Computed values

Ti<sub>6</sub>CrAl<sub>5</sub> (space group #10) / r²SCAN / mean distance from the Cr site to its 12 nearest neighbours: 2.778 Å
Cr<sub>2</sub>Fe<sub>5</sub>Pd<sub>3</sub> (space group #10) / GGA-PBEsol (remark: doubtful) / mean distance from the Cr site to its 12 nearest neighbours: 2.549 Å